Computed values

Q: What does r²SCAN+rVV10 give for monoclinic ZnRh2SiS6 (space group P21/c, no. 14)?
A: The cell volume per atom is 18 Å³ per atom.